Calculated properties

Compound	System	Method	Result
gaseous Ni(MeCp)2	name: bis(methylcyclopentadienyl)nickel	ωB97M-V//ωB97X-D3(BJ)	Ni(3d) character of the attached electron's orbital at the anion's equilibrium geometry 69 %; C(2p) character of the attached electron's orbital at the anion's equilibrium geometry 22 %; Ni(4s) character of the attached electron's orbital at the anion's equilibrium geometry 8 %; excess-electron orbital RMS radius (optimised anion) 1.6 Å
gaseous Ni(MeCp)(allyl)	name: (allyl)(methylcyclopentadienyl)nickel	ωB97M-V//ωB97X-D3(BJ)	Ni(3d) character of the attached electron's orbital at the anion's equilibrium geometry 49 %; C(2p) character of the attached electron's orbital at the anion's equilibrium geometry 48 %; excess-electron orbital RMS radius (optimised anion) 1.9 Å
gaseous Ni(acac)2	name: bis(acetylacetonato)nickel	ωB97M-V//ωB97X-D3(BJ)	Ni(3d) character of the attached electron's orbital at the anion's equilibrium geometry 85 %; Ni(4s) character of the attached electron's orbital at the anion's equilibrium geometry 12 %; excess-electron orbital RMS radius (optimised anion) 1.0 Å
gaseous NiCl(OH)	name: chloro(hydroxo)nickel	ωB97M-V//ωB97X-D3(BJ)	Ni(3d) character of the attached electron's orbital at the anion's equilibrium geometry 81 %; Ni(4s) character of the attached electron's orbital at the anion's equilibrium geometry 14 %; excess-electron orbital RMS radius (optimised anion) 1.1 Å